PbSn₂SiGe₄ [Pm] by GGA-PBEsol -> density of states N(E) averaged over approximately E_F ± 0.4 eV 0.136 states/eV per atom
TiZr₂NbSi₄ [Pm] by WC -> density of states N(E) averaged over approximately E_F ± 0.4 eV 0.436 states/eV per atom